Computed values

| compound | space group | theory | remark | result |
|---|---|---|---|---|
| tetragonal Al3Cr4Ta | P4/mmm | PET-OMat-S (machine-learned potential) | without LO-TO splitting | highest zone-center phonon 311 cm⁻¹ |
| Hf2SnSe6 | P-31m | BEEF-vdW | doubtful: the gap is so narrow that the bands may be crossed or inverted | calculated band gap 0.14 eV |
| TiV4W | F-43m | OFR2 | - | density of states within about 0.2 eV of the Fermi level 1.627 states/eV per atom |
| 1:2 ordered perovskite Ba3CoNb2O9 | - | PET-OMat-S (machine-learned potential) | - | elastic constant C44 51.89 GPa; Poisson's ratio (Hill average) 0.291; longitudinal speed of sound in a polycrystal 5.815 km/s; transverse speed of sound in a polycrystal 3.157 km/s; elastic Debye temperature 432.6 K |